DFT results

- FrLuHgS3 (Cmcm): r2SCAN+rVV10 energy above hull 19 meV/atom, density 6.87 g/cm³, formation energy with spin-orbit coupling -1.469 eV/atom